DFT results

1. C15H17ClN2 (P-1): r2SCAN+rVV10 chlorine 3p occupation number per atom 5.1, chlorine 3p band centre (filled states only, valence band top at zero) -3.29 eV
2. Y₂CmN₃ (P3̄m1): r²SCAN principal component of the electric field gradient at the yttrium site 0.47 ×10²¹ V/m², electric field gradient asymmetry η at the yttrium nucleus 0.00
3. La₈Ir₄Ag (C2/m): r²SCAN lanthanum 5d occupation number per atom 2.1, band center ε_5d − EF of occupied La states -2.17 eV, lanthanum 4f occupation number per atom 0.2, band center ε_4f − EF of occupied La states -2.34 eV, iridium 5d occupation number per atom 8.0, band center ε_5d − EF of occupied Ir states -2.76 eV
4. Sc₃SnSe₂ (Immm): r²SCAN interband imaginary permittivity ε″ at 3 eV 11, interband imaginary permittivity ε″ at 5 eV 6.9
5. FeNi2Pt (P4/mmm): r²SCAN interband imaginary permittivity ε″ at 0.5 eV 29, interband imaginary permittivity ε″ at 0.75 eV 47, interband imaginary permittivity ε″ at 1 eV 36, interband imaginary permittivity ε″ at 1.25 eV 41, interband imaginary permittivity ε″ at 1.5 eV 42, interband imaginary permittivity ε″ at 2 eV 33
6. Y₃Ni₂Ir₇ (R3̄m): r²SCAN real relative permittivity (n² − k²) at 633 nm -7.3, absorptive part ε2 of the complex permittivity for 633 nm light 31
7. Sr₄RhNbO₈ (Cmmm): r2SCAN shifted to the HSE06 gap n (E ∥ a, λ = 589 nm) 2.19, index of refraction for b-polarized light (589 nm) 2.12, index of refraction along c at a wavelength of 589 nm 2.19
8. MgAmSi2O6 (C2/c): r2SCAN shifted to the HSE06 gap static index of refraction (electronic only) 1.81, electronic part of the relative permittivity (εel) 3.28, real refractive index (589 nm) 1.86, birefringence in the long-wavelength limit 0.026, birefringence (λ = 589 nm) 0.027, direct absorption edge (α = 1 μm⁻¹) 3.35 eV